r2SCAN gives a Zn atom (bonded to 4 O at 1.89 to 2.01 Å) in a-InGaZnO4 (low density, 5.24 g/cc) (defect-free, quenched sample 8) (remark: such values missed their lab check; a learned potential made the glass) a ⁶⁷Zn quadrupolar coupling constant C_Q of 22.4 MHz and an asymmetry parameter η of the electric field gradient tensor of 0.45.